Computed values

With PW91, we obtain for tetragonal Zr2GeSiO8 (No. 82) (+1.2% [110] uniaxial strain) a strain-induced change in total energy of 1.259 meV atom⁻¹ and a uniaxial stress (tension positive) of 3.219 GPa.

Calculations on B4N3As (Pmm2) (+1% biaxial strain in the (100) plane) with MACE-MPA-0 (machine-learned potential) yield a strain-induced change in total energy of 2.979 meV atom⁻¹ and a mean biaxial stress (tension positive) of 6.090 GPa.

With PET-OMat-S (machine-learned potential), we obtain for tetragonal V3C2F (No. 115) ((001)-plane biaxial strain: +2.4%) a strain-induced change in total energy of 537.1 meV atom⁻¹ and a mean biaxial stress (tension positive) of 6.887 GPa.

Calculations on cubic ZnTe (zinc telluride) (No. 216) ((001)-plane biaxial strain: -0.5%) with PET-MAD-S 1.6 (machine-learned potential) yield a strain-induced change in total energy of 0.295 meV atom⁻¹ and a mean biaxial stress (tension positive) of -0.332 GPa.

With DFT (LDA), we obtain for rhombohedral SnGeBi2Te5 (No. 160) (-1.5% (0001) biaxial strain, out-of-plane dimension fixed) a strain-induced change in total energy of 4.497 meV atom⁻¹ and a mean biaxial stress (tension positive) of -1.566 GPa.

Calculations on Ga3AlP2As2 (Amm2) (-1.2% uniaxial strain along [010]) with DFT (r2SCAN) (remark: doubtful: it includes the strain energy of another functional's geometry) yield a strain-induced change in total energy of -0.323 meV atom⁻¹.

With DFT (PBE), we obtain for wurtzite MgO (P63mc) (+2% biaxial strain in the (10-10) plane, other dimensions held) a strain-induced change in total energy of 6.993 meV atom⁻¹ and a mean biaxial stress (tension positive) of 4.662 GPa.

Calculations on monoclinic Cu-Zr compound CuZr (No. 8) ((010)-plane biaxial strain: -2%) with PET-OMAD-S (machine-learned potential) yield a strain-induced change in total energy of 5.459 meV atom⁻¹ and a mean biaxial stress (tension positive) of -2.650 GPa.

With PET-OMat-S (machine-learned potential), we obtain for monoclinic InGaN2 (indium gallium nitride) (No. 8) (ε = +3% along [001], all other strain components zero) a strain-induced change in total energy of 9.887 meV atom⁻¹ and a uniaxial stress (tension positive) of 7.537 GPa.

With DFT (PBE), we obtain for hexagonal ZnS ((11-20)-plane biaxial strain: -1.2%) a strain-induced change in total energy of 2.520 meV atom⁻¹ and a mean biaxial stress (tension positive) of -1.555 GPa.

With MACE-MPA-0 (machine-learned potential), we obtain for NbW3CN3 (Cm) (-3% biaxial strain in the (001) plane) a strain-induced change in total energy of 41.59 meV atom⁻¹ and a mean biaxial stress (tension positive) of -21.99 GPa.

With DFT (PBEsol), we obtain for hexagonal LuAuGe (lutetium gold germanide) (No. 186) (-1% [0001] uniaxial strain) a strain-induced change in total energy of 0.889 meV atom⁻¹ and a uniaxial stress (tension positive) of -1.334 GPa.

Calculations on monoclinic AlInGa4As6 (aluminum indium gallium arsenide) (No. 8) ((001)-plane biaxial strain: +1.2%) with DFT (PBE) yield a strain-induced change in total energy of 3.298 meV atom⁻¹ and a mean biaxial stress (tension positive) of 1.490 GPa.

Calculations on monoclinic Ga2Al2GeO8 (No. 12) (-2.4% [001] uniaxial strain) with MACE-MPA-0+D3(BJ) (machine-learned potential) yield a strain-induced change in total energy of 4.357 meV atom⁻¹ and a uniaxial stress (tension positive) of -5.414 GPa.

With PET-OMAD-S+D3(BJ) (machine-learned potential), we obtain for orthorhombic InGa2PAs2 (No. 44) ((001)-plane biaxial strain: -1%) a strain-induced change in total energy of 1.328 meV atom⁻¹ and a mean biaxial stress (tension positive) of -0.949 GPa.

Calculations on rhombohedral GeSi6C6Sn (No. 160) (ε = +2% along [11-20], all other strain components zero) with MACE-MPA-0 (machine-learned potential) yield a strain-induced change in total energy of 4.103 meV atom⁻¹ and a uniaxial stress (tension positive) of 5.150 GPa.